First-principles data

Formula	System	Theory	Remark	Adsorption-induced vacuum level shift ΔE_vac (relative to the surface without adsorbate) [eV]
amorphous SiO2 with 4.1 Si-CH3 per nm²	intact adsorbed AlMe2Cl, coverage 0.69 per nm²	r²SCAN on r²SCAN+rVV10 geometries	one small patch, and a learned potential made the glass	0.82
amorphous Al2O3 with 7.2 OH groups/nm²	intact adsorbed N2H4, at a coverage of 0.90/nm²	r²SCAN on r²SCAN+rVV10 geometries	one small patch, and a learned potential made the glass; the surface is metastable, as it has a lower form	-0.70